DFT results

DFT-PBEsol run on C3 N1 Zr4 (space group Pm-3m) finished: lattice constant a = 4.643 Å, density = 6.883 g/cm³, mean distance to the nearest neighbour = 2.322 Å